Computed values

When a Zr–vacancy defect pair (Zr$_{Y}$–V$_{Y}$) in cubic Y$_{2}$O$_{3}$ (space group Ia$\bar{3}$) (charge -1, spin 1/2, on the Y site with 6 O at a mean 2.28 Å and the Y site with 6 O at a mean 2.28 Å, about C1 symmetry, nucleus: Y with 6 O at 2.11 to 2.40 Å, 2.4 Å from the atom with the most spin) is calculated with HSE06 hybrid DFT (remark: this charge is never the stable one; the isotropic part lacks core polarization), the ⁸⁹Y principal hyperfine coupling constant (smallest in magnitude) is 3.86 MHz, the yttrium-89 principal hyperfine coupling of intermediate magnitude is 5.81 MHz and the largest-magnitude principal component of A(⁸⁹Y) is 6.17 MHz. When a C–Y defect pair (C$_{O}$–Y$_{Hf}$) in monoclinic HfO$_{2}$ (charge 0, spin 1/2, on the O site with 3 Hf at a mean 2.08 Å, about C1 symmetry, nucleus: Y with 6 O at 2.16 to 2.35 Å and 1 C at 2.83 Å, part of the defect, 2.83 Å from the atom with the most spin) is calculated with HSE06 hybrid DFT (remark: the isotropic part lacks core polarization), the ⁸⁹Y principal hyperfine coupling constant (smallest in magnitude) is 1.55 MHz, the yttrium-89 principal hyperfine coupling of intermediate magnitude is 1.96 MHz and the largest-magnitude principal component of A(⁸⁹Y) is 2.35 MHz.